{"formula": "Ti2AlN (10-10) (P63/mmc) deposited on CaTiSiO5 (100) (P21/c)", "xc": "r²SCAN+rVV10 with HSE06 band edges", "remark": "this method failed a lab check: a barrier's change between two metals on one substrate", "Schottky barrier to the conduction band [eV]": 0.356, "Schottky barrier to the valence band [eV]": 4.38}